DFT results

CsRh3PtGe3 (Cmme); r2SCAN; density: 8.29 g/cm³; cohesive energy per atom: 4.76 eV atom⁻¹; Fermi-level density of states: 0.325 per eV per atom
L1₁-ordered PtCu; r2SCAN; bulk modulus B: 219 GPa
BaHf₄N₆ (P2/m, #10); r2SCAN; bulk modulus B: 150 GPa
Hf₃C₂ (Fddd, #70), (0 1 0) face; r2SCAN; WF: 3.58 eV
LiW₈Si₁₆N₃₂ (Cm, #8); r2SCAN; formation energy: -1.07 eV atom⁻¹
YAu₃Zn₂ (Cmmm, #65); r2SCAN; net magnetic moment μ: 0.00 μ_B/atom
KTiON (Pca2₁, #29); r2SCAN; shear modulus G: 31 GPa; E: 79 GPa
CoSc₉Ga₂Ta₃Nb₉O₄₈ (P2, #3); r2SCAN; shear modulus G: 74 GPa; E: 197 GPa